Calculated properties

When a Li substitutional on Ca in CaInF5 (C2/c) (defect formation energy minimized over growth conditions) is calculated with r2SCAN with HSE06 band edges (remark: further charges may be stable), the formation energy with Fermi level at valence band top (charge +1) is 1.41 eV, the formation energy with Fermi level at valence band top (charge 0) is 0.88 eV and the formation energy with Fermi level at valence band top (charge -1) is 3.88 eV.
When a H interstitial in K2Ge(IO3)6 (R-3) is calculated with r2SCAN with HSE06 band edges, the transition level above valence band (+1/-1) is 2.79 eV and the transition level below conduction band (+1/-1) is 1.74 eV.